r2SCAN+U run on K2NpHfO6 (potassium neptunium hafnium oxide) (Fm-3m) finished: highest O NQR frequency = 0.572 MHz
r2SCAN+rVV10 shifted to the HSE06 gap run on LiGeBr3 (R3c) finished: ordinary refractive index at 589 nm = 2.21, refractive index along the c axis at 589 nm = 2.18